optB88-vdW run on MgPt2In (space group P4/mmm), Fe substituting for Pt, 1 in 16 finished: density of states within about 0.4 eV of the Fermi level = 0.362 states/eV per atom, spin polarisation near the Fermi level = -10.34 %, net spin moment of the cell = 1.842 μB, largest spin moment on one atom = 2.247 μB
HSE06 run on Hf2Mo2C3 (space group No. 2), neutral vacant carbon site (next to 3 Hf and 3 Mo), relative to the pure elements, supercell of 35 atoms (remark: doubtful: it includes the strain energy of another functional's geometry) finished: formation energy = 1.87 eV
HSE06 run on ordered ZnSe0.5Te0.5 (space group No. 122), (110) surface plane, slab thickness = 14.5 Å finished: surface energy = 0.31 J/m²
GW (G₀W₀@r2SCAN) run on Pb5SnS5Se (space group No. 6), neutral vacant sulfur site (site 3 of 5), cell size N_atoms = 24 (remark: doubtful) finished: calculated widest gap near the Fermi level = 0.221 eV
PBEsol run on ordered Cs0.625Na0.375Te (space group No. 8) (remark: doubtful: the cells may differ in a second way, such as a distortion that only some of them made, so their differences needn't come from the stated change) finished: hole mass (harmonic mean over directions) = 0.569 m_e
HSE06 run on MgZr3C2 (space group No. 194), neutral argon in an interstitial position, relative to the pure elements, supercell of 36 atoms (remark: doubtful: it includes the strain energy of another functional's geometry) finished: formation energy = 3.50 eV
r2SCAN+D3(BJ)+SOC run on Au5In (space group No. 10), (110) surface plane, slab thickness = 8.5 Å (remark: doubtful: the cells may differ in a second way, such as a distortion that only some of them made, so their differences needn't come from the stated change) finished: density of states within about 0.2 eV of the Fermi level = 0.321 states/eV per atom
optB88-vdW run on Ca2BN2Cl (space group No. 62), (001) surface plane, slab thickness = 13.4 Å (remark: doubtful: it includes the strain energy of another functional's geometry) finished: surface energy = 1.92 J/m²